Calculated properties

Crystal & Symmetry & Case & Method & Remark & Result \\
\hline
P-doped silica glass (PSG, atomic P/Si = 1/8, Si$_{32}$P$_4$O$_{74}$ supercell) & - & reaction P-O + H2S → P-SH + H-O of one molecule with one P-O bond, attack on P bonded to 4 O, cleaving one typical 1.58 Å bond to O that bridges 2 P at 132° & r2SCAN on r2SCAN+rVV10 geometries & the same calculation in r2SCAN+rVV10 missed its lab check on reaction energies; the glass is a bond-switching model & reaction energy relative to the gas-phase molecule and the pristine glass (negative = exothermic) 1.63 eV \\
MFM capacitor of P4mm-phase PbZr$_{0.5}$Ti$_{0.5}$O$_3$ (001) with its O-terminated IrO$_2$(101) top and bottom electrodes shorted & - & 11 cation planes thick, ending in PbO, ordered alloy, rutile IrO2 strained to fit the film, single domain & LDA on r2SCAN+rVV10 geometries & not checked against measurements; the electrode is strained by up to 5.9%; an interface reacted & normal component of the electric field within the film (negative if directed against the polarisation) -2.0 MV/cm \\
iridium (Ir) & Fm$\bar{3}$m & Bi substitutional & RPBE on r2SCAN geometries & not checked against measurements & solution energy of Bi relative to bulk Bi 2.82 eV \\
the reaction SiHCl3* → SiHCl2* + Cl* on Si-terminated TaSi2(10-12) precovered with 11.8 Si per nm² & - & 1.53 nm² cell & optB88-vdW//rev-vdW-DF2 & not checked against measurements & reaction energy E$_{rxn}$, non-interacting separate adsorbates -1.04 eV \\
the reaction HCOOH* → COOH* + H* on Mo(110) precovered with 2.3 (EtCp) per nm² & - & 1.75 nm² cell & harmonic transition-state theory on r2SCAN+rVV10//rev-vdW-DF2 & the same calculation in rev-vdW-DF2 missed its lab check on clean surfaces' barriers; the barrier may be far too high, as the path may not begin at the reactant's lowest pose & log10(k$_f$/s⁻¹) at 200 °C 10.9; log10(k$_f$/s⁻¹) at 300 °C 11.3; log10(k$_f$/s⁻¹) at 400 °C 11.7; log10 of the reverse reaction rate per site in s⁻¹ at unit coverages and 300 °C 5.6 \\
Ta2AlC & P63/mmc & interstitial B, most stable site, B takes a site of C and pushes that atom out, B next to 6 Ta, host C displaced off the lattice sites & r²SCAN & - & minimum B-Ta distance 2.19 Å; B offset from the closest perfect-lattice C position (a vacancy) 0.03 Å \\
the reaction AlH(CH3)2* → AlH(CH3)* + CH3* on Al/Sc-terminated Al3Sc(111) precovered with 2.5 Me-amd per nm² & - & 2.03 nm² cell, Me-amd: N,N'-dimethylacetamidinate & r2SCAN+rVV10//rev-vdW-DF2 & the same calculation in rev-vdW-DF2 missed its lab check on clean surfaces' barriers; the barrier may be too high, as the path starts above the reactants' lowest state; the surface itself rearranges; the layer rearranges into a higher form than its reference, and a lower one may exist; the clean surface's cell may differ in width & difference in gas-referenced transition-state energy between the covered and clean surfaces (covered − clean) 0.50 eV \\
diamond cubic silicon & - & pair made of Ni in an interstitial position and an In substitutional, charge +1, atom: Si with 1 Ni at 2.32 Å, 3 Si at 2.33 to 2.36 Å and 1 In at 2.73 Å, 2.3 Å from the defect & r2SCAN ΔSCF & such values missed their lab check; one k-point can split like atoms by about 0.3 eV; the frozen core may make Si's shifts 10 to 20% too large & initial-state Si 2p binding-energy shift with respect to the pristine crystal 0.37 eV \\
C-type yttria & - & Cl on the O site, total magnetization (μB): 1 for q = 0, 2 for q = -1 & r²SCAN & from an extrapolated curve; such values missed their lab check & E$_{rel}$ (q = -1, from the q = 0 geometry) 1.17 eV; Huang–Rhys factor S for relaxation in charge state -1 from the geometry of charge state 0 31 \\
Si-doped Zn$_2$SnO$_4$ (P$_{4122}$) with 3.12% of the Zn sites substituted (7.7×10²⁰ cm⁻³) & - & ordered array of neutral impurities, 4 nearest-neighbor O, pure host's r2SCAN lattice, local symmetry 2, spin-orbit coupling neglected & r²SCAN & the same calculation in HSE06 missed its lab check; another form is close in energy, and other methods may prefer it & calculated electron-induced band gap change in the pristine host (jellium model, equal carrier density) -0.021 eV; optical band gap widening (undoped host, same electron concentration, jellium background) 1.361 eV; optical mass m$_{opt}$ with the donors replaced by host atoms and jellium at the same free-electron count 0.469 m₀; unscreened plasma energy ħω_p of the undoped host at the same electron density in jellium 2.13 eV \\
amorphous InGaZnO_x (In/Ga/Zn molar ratio 1/3/6) & - & O atom (bonded to 1 Ga and 2 Zn at 1.82 to 1.94 Å), defect-free quenched configuration #7 & HSE06 on r2SCAN geometries & such values missed their lab check; a learned potential made the glass; the sign means little, as η is near 1 & ¹⁷O NMR quadrupolar coupling parameter C_Q -3.16 MHz \\
zirconium disilicide (ZrSi$_2$) & Cmcm & Ga in an interstitial position & optB86b-vdW on r2SCAN geometries & not checked against measurements; it pushes an atom of Si off its site & solution energy of Ga relative to bulk Ga 2.92 eV \\
bilayer of BiTeI (I-Bi-Te from the bottom) on BiTeI (Te-Bi-I from the bottom) midway between AbC AbC and AbC BcA stacking & - & site letters run upward through the stack, cations lowercase and anions uppercase & rev-vdW-DF2 & not checked against measurements; sensitive to the choice of valence shells & total energy referenced to the AbC AbC stacking order 19.62 meV per unit cell; van der Waals gap (distance between facing atomic planes) 3.425 Å \\
wurtzite aluminum nitride & P6$_3$mc & pair made of B on the Al site and B on the Al site, charge +1, spin 1/2, about C1 symmetry, nucleus: Al with 4 N at 1.87 to 1.94 Å, 1.94 Å from the atom with the most spin & DD-PBE0 on HSE06 geometries & the isotropic part lacks core polarization & ²⁷Al isotropic hyperfine coupling constant -27.1 MHz; ²⁷Al anisotropic hyperfine constant b (A∥ = a + 2b) 0.84 MHz \\
NO adsorbed on Rh(111) with a precoverage of 3.0 PF$_3$ nm⁻² & - & 1.01 nm² of surface per periodic cell & rev-vdW-DF2 & this method missed its lab check on clean surfaces & energy of adsorption (negative = exothermic) -2.67 eV; adsorption energy difference from the bare surface (positive if weaker) 0.01 eV \\
AlF3 & - & recoiling F atom, α-AlF3 structure, bonded to 2 Al, 176-atom cell at 0 K, kicked about 3° off [0001], 54° from pointing at a bonded neighbour, on a line that passes 0.8 Å from the F atom 4.1 Å ahead & r2SCAN molecular dynamics & not checked against measurements; from the kinematics of one head-on collision with a free atom & threshold H ion energy for any lasting displacement damage 78.4 eV; threshold He ion energy for any lasting displacement damage 26.1 eV; threshold B ion energy for any lasting displacement damage 16.2 eV; threshold F ion energy for any lasting displacement damage 15.0 eV; threshold Ar ion energy for any lasting displacement damage 17.2 eV; threshold As ion energy for any lasting displacement damage 23.2 eV \\
SiF$_3$-NHSiF$_3$ + HF reaction in water (Si–N bond breaking, silicon nitride cluster model) & - & microsolvated by 3 extra waters, 1 mol/L etchant, associative route & ωB97M-V/SMD//B3LYP-D4 & this method missed its lab check; ωB97M-V's Si-N barriers are far below those from measured etch rates & gas-phase electronic contribution to the activation free energy at 25 °C 30.4 kJ mol⁻¹; continuum solvation correction ΔΔG_solv to the free-energy barrier at 25 °C 5.5 kJ mol⁻¹; zero-point correction to the Gibbs free energy barrier at 25 °C -6.6 kJ mol⁻¹; thermal enthalpy part of the Gibbs energy barrier at 25 °C 0.6 kJ mol⁻¹; entropic contribution (−TΔS‡) to the Gibbs free energy of activation at 25 °C -0.6 kJ mol⁻¹ \\
rutile titanium dioxide & - & Pd on the Ti site, charge +1, spin 1/2, about C1 symmetry, nucleus: Ti with 6 O at 1.89 to 2.04 Å, 4.57 Å from the atom with the most spin & HSE06 & not checked against measurements; a lower, rearranged state exists & nuclear quadrupole coupling constant C$_Q$ of ⁴⁷Ti -16.6 MHz; η$_{EFG}$ 0.13 \\
the reaction Al(CH3CH(CH2)CH3)F2* → AlF2* + CH3CH(CH2)CH3* on Al-terminated Ni2Al3(10-11) & - & - & harmonic transition-state theory on rev-vdW-DF2 & this method missed its lab check on barriers & log10(k$_f$/s⁻¹) at 200 °C 6.0; log10(k$_f$/s⁻¹) at 300 °C 7.2; log10(k$_f$/s⁻¹) at 400 °C 8.0; log10 of the reverse reaction rate per site in s⁻¹ at unit coverages and 300 °C 8.6; log10 of the reactive sticking coefficient at 300 °C 0.0 \\
Si2N2O & - & recoiling O atom, sinoite structure, axes c < b < a, bonded to 2 Si, 200-atom cell at 0 K, kicked about 3° off [010], 74° from pointing at a bonded neighbour, on a line that passes 1.6 Å from the Si atom 0.4 Å ahead, one trajectory after a recoil of 18.8 eV & HSE06 on r2SCAN geometries & not checked against measurements & maximum potential energy along the trajectory relative to the perfect crystal 15.01 eV \\
indium and gadolinium co-doped AlN, rocksalt phase, at 8.33% and 8.33% of the cation sites, respectively & - & 0 GPa, Al$_{40}$In$_4$Gd$_4$N$_{48}$ quasirandom supercell, single configuration & r2SCAN+rVV10 & - & effective coordination number of aluminum 5.6; mean bond distance of Al to its bonded neighbours 2.052 Å; effective coordination number of gadolinium 5.9; mean bond distance of Gd to its bonded neighbours 2.281 Å; effective coordination number of indium 5.7; mean bond distance of In to its bonded neighbours 2.199 Å \\
amorphous SiO2 with 4.1 OH per nm² & - & reaction (O)2ZrCl2* + H2O → (O)2ZrCl(OH)* + HCl (co-reactant's ligand exchange; following O-H* + ZrCl4 → O-ZrCl3* + HCl and then O-H* + O-ZrCl3* → (O)2ZrCl2* + HCl; the grafted Zr is bonded to two O and one OH of the surface), 1.45 nm² cell & HSE06-D3(BJ)//r2SCAN+rVV10 with a ωB97M-V cluster correction & r2SCAN+rVV10 missed its lab check on barriers; one patch of a glass that a learned potential made & reaction barrier with respect to the adsorbed initial state 1.05 eV; ΔE‡ relative to separated reactants 0.00 eV; transition-state energy relative to the adsorbed products 0.05 eV; maximum rise in energy from any state to a later one on the full reaction and desorption profile 1.47 eV \\
polar o-HfO$_2$ with 12.5% of the cations replaced by Ti & - & epitaxially strained to the (111) plane of the polar phase at +2% biaxial strain, in its own lowest-energy orientation, single Hf$_{28}$Ti$_4$O$_{64}$ SQS & LDA & not checked against measurements & relative energy (polar Pca2_1 film = 0) 0.0 meV per formula unit \\
amorphous Ga-Zn oxide (Ga:Zn = 2:1) & - & Ga atom (with a share of the trapped electrons; neighbours O at 1.83, 1.83 and 2.00 Å; nearest metal Ga at 2.42 Å; 1.48 Å from the defect) at an O vacancy with one H 3.6 Å away (charge -1; as H on metal; the missing O was bonded to 2 Ga and 1 Zn; the metals nearest to the vacant site are Ga at 1.5 Å, Ga at 1.6 Å, Zn at 2.1 Å, Ga at 3.2 Å and Ga at 3.2 Å) & r2SCAN ΔSCF & not checked against measurements; a learned potential made the glass; metals trap two of the electrons; includes a lasting rearrangement of the glass; without the cell's charged background, about 0.2 eV higher per unit of positive charge & Ga 2p BE shift vs. mean Ga BE of the defect-free film -0.82 eV \\
gaseous ZrF4(NCMe) & - & name: (acetonitrile)tetrafluorozirconium & PBE0-D3(BJ)//ωB97X-D3(BJ) & not checked against measurements & VDE of the rearranged anion 3.21 eV \\
CuI* → Cu* + I* on θ-CuAl$_2$(001) terminated by Al, Cu-precovered at 21.9 per nm² & - & 1.46 nm² of surface per periodic cell & r2SCAN+rVV10//rev-vdW-DF2 & the same calculation in rev-vdW-DF2 missed its lab check on clean surfaces' barriers; the surface itself rearranges; the layer rearranges into a lower form than its reference; an adsorbed state may be short-lived; it may split as it lands; the layer has a lower arrangement that the search missed; the barrier may be far too high, as the path may not begin at the reactant's lowest pose; counts from the reactant's rearranged layer; the top may be too high, as its layer is in a higher form than the reactant's; the layer is metastable; the top lies below the separated reactants or products & activation energy from the adsorbed reactant 0.28 eV \\
ordered Hf$_{0.5}$Zr$_{0.5}$O$_2$ & Pc & oxygen divacancy, two O sites: 2 Hf + 2 Zr at d̄ = 2.19 Å, and 2 Hf + 2 Zr at d̄ = 2.19 Å, M = 1 μB (q = +1), 0 μB (q = 0), metastable at q = +1 & r²SCAN & the host also self-traps holes; such values missed their lab check & PL FWHM (0 K, hole capture, initial charge 0) 0.42 eV \\
polar Pca2₁ phase of Hf$_{0.25}$Zr$_{0.75}$O$_2$ with 6.25 cat.% Ca and compensating vacancies on 3.12% of O sites & - & zero stress, single Zr$_{23}$Hf$_7$Ca$_2$O$_{62}$ SQS, single domain, axis 1 ∥ long axis, axis 3 ∥ P (fluorite reference) & PBEsol & not checked against measurements & d33 -1.8 pm/V; d31 -0.5 pm/V; d32 -3.6 pm/V; d15 -2.2 pm/V; d24 8.5 pm/V; d33,f (clamped film, along c) -3.24 pm/V \\
zinc blende aluminum antimonide & - & Nb on the Al site & r2SCAN+rVV10 with HSE06 band edges & - & ZPL energy for hole capture by the -1 charge state 1.42 eV; Franck–Condon relaxation energy on hole trapping by the -1 charge state 0.68 eV; PL FWHM (300 K, hole capture, initial charge -1) 0.44 eV \\
rutile tin dioxide & P4$_2$/mnm & pair made of Zn on the Sn site and Zn on the Sn site, charge -3, spin 1/2, about Cs symmetry, nucleus: Sn with 6 O at 2.02 to 2.09 Å, 4.84 Å from the atom with the most spin, mean of 2 alike & r2SCAN on HSE06 geometries & the isotropic part lacks core polarization & Fermi contact term of the ¹¹⁹Sn hyperfine interaction 15.3 MHz; axial component b of the tin-119 hyperfine tensor (A∥ = A$_{iso}$ + 2b) -0.79 MHz \\
Re adatom on Cu(111) & - & without surface reaction & RPBE & the same calculation in r2SCAN+rVV10 missed its lab check & adsorption energy relative to the isolated gas-phase atom (positive = exothermic) 2.28 eV \\
ordered In$_{0.25}$Al$_{0.75}$P & P$\bar{4}$3m & Mo on the Al site, ordered alloy & r2SCAN with HSE06 band edges & a further charge may be stable; a charge may not be stable & maximum stable charge state 2 e \\